Calculated properties

HSE06 on r2SCAN geometries predicts that an In atom (bonded to 5 O; 3.90 Å from the defect) at an O vacancy holding one H (charge +1; as H on metal; the missing O was bonded to 1 In and 2 Ga; nearest metals Ga at 1.8 Å, Ga at 2.0 Å, In at 2.5 Å, In at 3.2 Å and Zn at 3.2 Å) in a-InGaZnO₄ obtained at a quenching rate of 270 K ps⁻¹ (remark: such values missed their lab check, which had only other elements; a learned potential made the glass; includes a lasting rearrangement of the glass) has a ¹¹⁵In nuclear quadrupole coupling constant (C_Q) of -271 MHz.